Computed values

| compound | space group | system | functional | remark | result |
|---|---|---|---|---|---|
| alpha-quartz GeO2 | P3121 | N on O's site, in its lowest form at each charge | r2SCAN | the supercell may bias an open shell's anisotropy; not checked against measurements | strain derivative of the formation energy in charge state 0 under tensile biaxial strain in the (001) plane -8 meV/%; minimum ∂E_form/∂ε over orientations, uniaxial tension along [100] with lateral relaxation, charge state 0 -17 meV/%; strain sensitivity of the defect formation energy under [100] uniaxial tensile stress, signed maximum over orientations (q = 0) 5 meV/% |
| a-InGaZnO₄ (cooling rate 3 K/ps) | - | O atom (bonded to 1 In and 2 Ga at 1.79 to 2.25 Å), defect-free, quenched sample 3 | r2SCAN with semicore states | such values missed their lab check; a learned potential made the glass | ¹⁷O quadrupole coupling constant (C_Q) 4.97 MHz |